Simulation summary

amorphous In-Ga mixed oxide with a molar In-to-Ga ratio of 2:1, 10 non-hydroxyl O atoms (those within 4 Å of the defect) at interstitial H (charge -1; as a hydroxyl; nearest metals In at 2.8 Å, In at 2.9 Å, Ga at 2.9 Å, In at 3.0 Å and In at 3.1 Å); r²SCAN (remark: not checked against measurements; a learned potential made the glass; metals trap two of the electrons, and in HSE06 such forms are almost never as stable as charge +1; includes a lasting rearrangement of the glass; without the cell's charged background, about 0.2 eV higher per unit of positive charge); mean O 1s binding energy shift in the initial-state approximation, relative to the same atoms without the defect -0.05 eV
amorphous In-Zn mixed oxide with a molar In-to-Zn ratio of 1:5, 11 non-hydroxyl O atoms (those within 4 Å of the defect) at interstitial H (charge +1; as a hydroxyl; nearest metals Zn at 2.4 Å, Zn at 2.5 Å, Zn at 2.5 Å, Zn at 2.6 Å and In at 2.7 Å); r²SCAN (remark: not checked against measurements; a learned potential made the glass; without the cell's charged background, about 0.2 eV higher per unit of positive charge); mean O 1s binding energy shift in the initial-state approximation, relative to the same atoms without the defect -0.08 eV
amorphous In-Zn oxide (In:Zn = 1:3), 16 O atoms (those within 4 Å of the defect) at an O vacancy holding one H (charge -1; as H on metal; the missing O was bonded to 1 In and 3 Zn; nearest metals In at 1.5 Å, Zn at 1.8 Å, Zn at 1.9 Å, Zn at 2.2 Å and In at 3.3 Å); r²SCAN (remark: not checked against measurements; a learned potential made the glass; it may ionize in a larger cell; metals trap two of the electrons, and in HSE06 such forms are almost never as stable as charge +1; without the cell's charged background, about 0.2 eV higher per unit of positive charge); mean O 1s binding energy shift in the initial-state approximation, relative to the same atoms without the defect -0.08 eV
amorphous 5:1:6 indium-gallium-zinc oxide, 11 O atoms (those within 4 Å of the defect) at an O vacancy (charge +2; the missing O was bonded to 1 In and 2 Zn; nearest metals In at 2.2 Å, Zn at 2.7 Å, Zn at 2.8 Å, Zn at 2.8 Å and Zn at 3.0 Å); r²SCAN (remark: not checked against measurements; a learned potential made the glass; includes a lasting rearrangement of the glass; without the cell's charged background, about 0.2 eV higher per unit of positive charge); mean O 1s binding energy shift in the initial-state approximation, relative to the same atoms without the defect 0.03 eV
amorphous In-Ga-Zn oxide (In:Ga:Zn = 1:4:1), 13 O atoms (those within 4 Å of the defect) at an O vacancy holding one H (charge -1; as H on metal; the missing O was bonded to 1 In, 2 Ga and 1 Zn; nearest metals Ga at 1.7 Å, Zn at 2.1 Å, In at 2.3 Å, Ga at 2.6 Å and Ga at 3.4 Å); r²SCAN (remark: not checked against measurements; a learned potential made the glass; metals trap two of the electrons, and in HSE06 such forms are almost never as stable as charge +1; includes a lasting rearrangement of the glass; without the cell's charged background, about 0.2 eV higher per unit of positive charge); mean O 1s binding energy shift in the initial-state approximation, relative to the same atoms without the defect -0.05 eV
In₂O₃ in the amorphous phase, 13 O atoms (those within 4 Å of the defect) at interstitial H (charge -1; as H on metal; nearest metals In at 1.9 Å, In at 2.0 Å, In at 2.9 Å, In at 3.3 Å and In at 3.4 Å); r²SCAN (remark: not checked against measurements; a learned potential made the glass; the structure isn't a minimum in HSE06; usually not the lowest form at this charge; without the cell's charged background, about 0.2 eV higher per unit of positive charge); mean O 1s binding energy shift in the initial-state approximation, relative to the same atoms without the defect -0.22 eV
amorphous 3:2:1 indium-gallium-zinc oxide, 14 O atoms (those within 4 Å of the defect) at an O vacancy holding one H (charge -1; as H on metal; the missing O was bonded to 1 In, 1 Ga and 1 Zn; nearest metals In at 1.9 Å, Ga at 2.0 Å, Zn at 2.4 Å, In at 2.5 Å and Ga at 3.0 Å); r²SCAN (remark: not checked against measurements; a learned potential made the glass; it may ionize in a larger cell; metals trap two of the electrons, and in HSE06 such forms are almost never as stable as charge +1; includes a lasting rearrangement of the glass; without the cell's charged background, about 0.2 eV higher per unit of positive charge); mean O 1s binding energy shift in the initial-state approximation, relative to the same atoms without the defect 0.08 eV
amorphous 10:1:1 indium-gallium-zinc oxide, 12 O atoms (those within 4 Å of the defect) at an O vacancy holding one H (charge -1; as H on metal; the missing O was bonded to 3 In and 1 Zn; nearest metals In at 2.1 Å, In at 2.1 Å, Zn at 2.2 Å, In at 2.6 Å and Zn at 3.7 Å); r²SCAN (remark: not checked against measurements; a learned potential made the glass; it may ionize in a larger cell; metals trap two of the electrons, and in HSE06 such forms are almost never as stable as charge +1; without the cell's charged background, about 0.2 eV higher per unit of positive charge); mean O 1s binding energy shift in the initial-state approximation, relative to the same atoms without the defect -0.16 eV